Simulation summary

RPBE on r2SCAN geometries predicts that the recoil ejection of TiF from the surface of TiN(100) after 1.4 per nm² N-to-3 F replacements on the bare surface (kick away from the surface along its normal, on TiF as a whole, 4 Ti-N and 1 Ti-F anchoring bonds, Ti 1.79 Å below the topmost atom, 0.71 nm² cell, 0 K) (remark: not checked against measurements) has an energy to remove a neutral TiF fragment to infinity without any relaxation of 6.38 eV.

PBEsol on r2SCAN geometries predicts that the recoil ejection of OH from the surface of initially clean m-HfO₂(-111) carrying 0.8 added HBr per nm² (OH launched as a whole along the outward normal, its O having 2 bonds to surface Hf and lying 1.11 Å below the outermost atom, 1.31 nm² surface cell, T = 0 K) (remark: not checked against measurements) has an energy to remove a neutral OH fragment to infinity without any relaxation of 6.70 eV.